According to hybrid DFT (HSE06), LiSiB6 (Imma) has a theoretical band gap of 2.13 eV.